Simulation summary

DFT (r2SCAN) predicts that cubic Zr3N4 in I-43d has a hole effective mass mh* harmonically averaged over directions of 1.263 m_0.